crystal  symmetry  case  theory  remark  result
4H-silicon carbide  -  diffusion of interstitial zirconium, 4+ charge state  HSE06  this method missed its lab check  E$_m$ in the (0 0 1) plane 1.85 eV
Ca2Fe(PO4)2·4H2O  P-1  (001) surface, ending in O over OH, from the bulk band edges  r2SCAN+U  -  ionisation energy 6.06 eV
scandium aluminum carbide (ScAl$_3$C$_3$)  P6$_3$/mmc  V$_{Sc}$  r2SCAN with HSE06 band edges  -  acceptor ionization energy (0/-) 0.00 eV; E$_{CBM}$ - E(0/-) 0.74 eV; E(-/2-) - E$_{VBM}$ 0.01 eV; E$_{CBM}$ - E(-/2-) 0.74 eV; E(2-/3-) - E$_{VBM}$ 0.01 eV; E$_{CBM}$ - E(2-/3-) 0.73 eV
LaAs2  P21/c  interstitial H  r2SCAN+rVV10 with HSE06 band edges  further charges may be stable  E(+/-) - E$_{VBM}$ 0.38 eV; E$_{CBM}$ - E(+/-) 0.02 eV
scandium(III) telluride  Fddd  -  r2SCAN+rVV10  -  heat of formation -1.44 eV per atom
trigonal antimony triiodide  -  Sb$_{i}$, host decomposition products as atomic reservoirs  r2SCAN+rVV10 with HSE06 band edges  further charges may be stable  defect formation energy E^f for a mid-gap Fermi level 1.42 eV
calcium yttrium oxide (CaY$_2$O$_4$)  Cmcm  Pm$_{Ca}$, at the allowed chemical potentials that minimize its formation energy  r2SCAN with HSE06 band edges  further charges may be stable  formation energy at the VBM for charge state +1 -4.73 eV
NiPt intermetallic  C2/m  (001) surface, outermost layer Ni, subsurface Pt  r²SCAN  -  mean in-plane tensile surface stress 1.0 N/m
LuTa$_{0.1}$Nb$_{0.9}$O$_4$  C2/c  random alloy  r²SCAN  -  mean atomic volume 11.8 A^3/atom
zirconium tin selenide (Zr$_3$Sn$_2$Se$_8$)  C2/m  Zr$_{i}$  r2SCAN+rVV10 with HSE06 band edges  further charges may be stable  E(4+/3+) - E$_{VBM}$ 0.86 eV; E$_{CBM}$ - E(4+/3+) 0.03 eV; E(3+/2+) - E$_{VBM}$ 0.88 eV; E$_{CBM}$ - E(3+/2+) 0.02 eV; E(2+/+) - E$_{VBM}$ 0.89 eV; E$_{CBM}$ - E(2+/+) 0.01 eV
zirconium antimonide (Zr$_5$Sb$_3$)  Pnma  (100) surface, outermost layer Zr, subsurface Zr, 2 Sb, 2 Zr, Sb and 2 Zr  r²SCAN  -  surface energy per unit area 1.48 J/m²
Sc$_2$MgGa$_2$ intermetallic  P4/mbm  (100) surface, outermost layer Ga, subsurface Sc  r²SCAN  -  work function φ 3.90 eV
TiCuGa2  P4/mmm  (001) surface, ending in half a plane of Ga over TiCu  r²SCAN  -  work function φ 4.20 eV
Sr$_5$SeS$_4$  C2/m  Li$_{Sr}$, 4i site, fractional coordinates 0.4, 0, 0.6, growth regime where this defect forms most readily  r2SCAN+rVV10 with HSE06 band edges  -  formation energy at the VBM for charge state +2 1.50 eV; formation energy at the VBM for charge state 0 1.50 eV; formation energy at the VBM for charge state -1 2.17 eV
YBS$_3$O$_{12}$  C2/c  O$_{i}$  r2SCAN with HSE06 band edges  -  zero-phonon energy for hole capture at a centre of charge -2 3.97 eV; reorganisation energy λ for hole capture by a centre of charge -2 1.27 eV; avg. phonon energy (h⁺ capture at q = -2) 87 meV; Huang–Rhys factor (lower bound) for hole capture in the -2 charge state 14.5; classical activation barrier to radiationless hole capture at a centre of charge -2 1.44 eV; free-to-bound emission peak (radiative hole capture, initial q = -2) 2.71 eV
r-boron monosulfide  R-3m  V$_{S}$  r2SCAN+rVV10 with HSE06 band edges  -  photoluminescence linewidth at 300 K for recombination of a valence-band hole with the defect in charge state -1 0.49 eV